Simulation summary

1. orthorhombic BaBr2 (space group Pnma): r2SCAN+rVV10 formation energy -2.56 eV per atom; vs expt.: formation enthalpy -754.5 kJ/mol (C23, 298 K)
2. ZnPdRhLa2 (space group P21/m): r2SCAN meta-GGA formation energy -0.72 eV per atom
3. GaNi4Y2Ge3 (space group P-4m2): r2SCAN meta-GGA formation energy -0.72 eV per atom
4. C2H3CdCl2N3S (space group P21/c): r2SCAN+rVV10 formation energy -0.36 eV per atom